DFT results

compound & system & theory & remark & log10 of the rate of passage through the TS in s⁻¹ per free site from the gas-phase reactant at 1 Torr and 25 °C & log10 of the rate of passage through the TS in s⁻¹ per free site from the gas-phase reactant at 1 Torr and 250 °C & log10 of the rate of passage through the TS in s⁻¹ per free site from the gas-phase reactant at 1 Torr and 600 °C & log10 of the forward rate constant (s⁻¹) at 25 °C, starting from the adsorbed reactant & log10 of the forward rate constant (s⁻¹) at 250 °C, starting from the adsorbed reactant & log10 of the forward rate constant (s⁻¹) at 600 °C, starting from the adsorbed reactant \\
\hline
single-silanol-terminated (101) surface of α-cristobalite SiO$_2$ with a hydroxyl density of 4.9 nm⁻² & etch step (*CH2)SiF3 + HF(g) → *CH3 + SiF4(g) (HF breaking the last Si-C back bond), A$_{cell}$ = 1.63 nm² & transition-state theory on HSE06-D3(BJ)//r2SCAN+rVV10 with a ωB97M-V cluster correction & r2SCAN+rVV10 missed its lab check on barriers & -21.5 & -11.4 & -5.9 & -20.7 & -6.7 & 0.7 \\